| Formula | Symmetry | System | Functional | Remark | Result |
|---|---|---|---|---|---|
| MoW2ZrC4 | C2/m, monoclinic | - | MACE-MPA-0 (machine-learned potential) | - | lowest optical phonon frequency at Γ (imaginary shown as negative) -63.75 cm^-1 |
| MgB2Se4 | I4/m | - | SevenNet-l3i5 (machine-learned potential) | - | Voigt–Reuss–Hill shear modulus 18.42 GPa; E_VRH 42.29 GPa; elastic constant C11 32.57 GPa; elastic constant C12 9.81 GPa; elastic constant C13 3.07 GPa; elastic constant C33 98.46 GPa |
| Co8Mn4VTa3 | Pm-3m, cubic | +1.5% biaxial strain in the (111) plane | optB86b-vdW | - | net spin moment 1.4 μ_B/atom |
| Ga4Fe3Mn | P4/mmm, tetragonal | - | DFT-PBEsol | - | volume per atom 12 Å³ per atom |
| Zn4CoTi5 | P4/mmm, tetragonal | - | PET-OMat-S (machine-learned potential) | - | elastic constant C44 48.87 GPa; Poisson's ratio νH in the Hill approximation 0.367; aggregate compressional wave velocity VP 5.159 km s⁻¹; transverse acoustic velocity vT in polycrystalline form 2.366 km s⁻¹; Debye temperature derived from elastic moduli 321.3 K |
| TiLi2Br6 | P-31m, trigonal | on the lattice of Li2HfBr6 | HSE06+D3(BJ) | doubtful | electron band mass 3.29 m_e |
| Zn4CdSe4Te | R3m, rhombohedral | +1% biaxial strain in the (0001) plane | PET-OMat-S (machine-learned potential) | - | strain energy 1.337 meV atom⁻¹; mean in-plane stress σ∥ (positive = tensile) 0.827 GPa |
| MnAu5Ag4 | P2/m, monoclinic | - | PBEsol+DMFT | not the ground state | highest long-lived on-site d-electron moment in the paramagnetic (PM) phase 3.872 μB; largest unscreened (instantaneous) d-shell local moment 3.951 μB |